Task: estimate the r²SCAN shifted to the HSE06 gap result for UBiCsO6 (Imma, No. 74).
Answer: refractive index at 589 nm for light polarized along a 2.33, RI at 589 nm (along b) 2.16 and nc(589 nm) 2.21

Q: What does r²SCAN give for Rh3SmSi2 (P6/mmm, No. 191)?
A: The mean imaginary part of the interband dielectric function from 800 to 2500 nm is 29.

Task: estimate the HSE result for C12H16MoO7P (P-1, No. 2).
Answer: calculated E_gap 3.18 eV

Q: What does r²SCAN give for Ir2P (diiridium phosphide) (Fm-3m, No. 225)?
A: The average net Bader charge per Ir atom is -0.17 e and the average net Bader charge per P atom is 0.33 e.